Cd(OH)Cl (space group P63mc) by r2SCAN+rVV10 => vibrational free energy (50 K) 107 meV/atom, vibrational free energy (100 K) 104 meV/atom, vibrational free energy (200 K) 89 meV/atom, vibrational free energy (298 K) 67 meV/atom, vibrational free energy (600 K) -37 meV/atom, vibrational free energy (1000 K) -226 meV/atom
BiRbS2 (space group #166) by r2SCAN+rVV10 => vibrational free energy (50 K) 23 meV/atom, vibrational free energy (100 K) 17 meV/atom, vibrational free energy (200 K) -9 meV/atom, vibrational free energy (298 K) -46 meV/atom, vibrational free energy (600 K) -203 meV/atom, vibrational free energy (1000 K) -472 meV/atom
AsBaBiO5 (space group #2) by DFT-r2SCAN => vibrational free energy (50 K) 60 meV/atom, vibrational free energy (100 K) 56 meV/atom, vibrational free energy (200 K) 42 meV/atom, vibrational free energy (298 K) 20 meV/atom, vibrational free energy (600 K) -86 meV/atom, vibrational free energy (1000 K) -282 meV/atom
gallium tantalate (GaTaO4) (space group #30) by DFT-r2SCAN => vibrational free energy (50 K) 71 meV/atom, vibrational free energy (100 K) 70 meV/atom, vibrational free energy (200 K) 62 meV/atom, vibrational free energy (298 K) 47 meV/atom, vibrational free energy (600 K) -33 meV/atom, vibrational free energy (1000 K) -195 meV/atom
Ba4GaO8Sb (space group #65) by DFT-r2SCAN => vibrational free energy (50 K) 51 meV/atom, vibrational free energy (100 K) 48 meV/atom, vibrational free energy (200 K) 35 meV/atom, vibrational free energy (298 K) 12 meV/atom, vibrational free energy (600 K) -95 meV/atom, vibrational free energy (1000 K) -294 meV/atom
B2BiFO4 (space group #145) by DFT-r2SCAN => vibrational free energy (50 K) 101 meV/atom, vibrational free energy (100 K) 99 meV/atom, vibrational free energy (200 K) 91 meV/atom, vibrational free energy (298 K) 79 meV/atom, vibrational free energy (600 K) 10 meV/atom, vibrational free energy (1000 K) -131 meV/atom
BaCa2F10Sr2 (space group #139) by DFT-r2SCAN => vibrational free energy (50 K) 41 meV/atom, vibrational free energy (100 K) 39 meV/atom, vibrational free energy (200 K) 26 meV/atom, vibrational free energy (298 K) 3 meV/atom, vibrational free energy (600 K) -109 meV/atom, vibrational free energy (1000 K) -317 meV/atom
AlMnO3 (space group #2) by r2SCAN+U => vibrational free energy (50 K) 81 meV/atom, vibrational free energy (100 K) 80 meV/atom, vibrational free energy (200 K) 75 meV/atom, vibrational free energy (298 K) 65 meV/atom, vibrational free energy (600 K) -1 meV/atom, vibrational free energy (1000 K) -143 meV/atom